{"compound": "Si(001)–SiO₂ interface", "system": "Si dangling bond (backed by three O) with added CH3 (charge 0; 2.8 Å into the amorphous SiO2 from the interface; nearest its centre are C at 0.1 Å, H at 1.1 Å and H at 1.1 Å) in a stack", "method": "PBEsol on HSE06 geometries", "remark": "atoms' shifts narrowly missed their lab check; one small model of the interface", "initial-state Si 2p binding-energy shift caused by the defect (one atom 1.7 Å from the defect's centre) [eV]": -0.19, "initial-state O 1s binding-energy shift caused by the defect (mean over 2 atoms 2.7 Å from the defect's centre) [eV]": -0.18, "initial-state O 1s binding-energy shift caused by the defect (one atom 2.8 Å from the defect's centre) [eV]": -0.12, "initial-state O 1s binding-energy shift caused by the defect (one atom 3.2 Å from the defect's centre) [eV]": 0.01, "initial-state O 1s binding-energy shift caused by the defect (one atom 3.4 Å from the defect's centre) [eV]": 0.02, "initial-state O 1s binding-energy shift caused by the defect (mean over 2 atoms 3.5 Å from the defect's centre) [eV]": 0.02}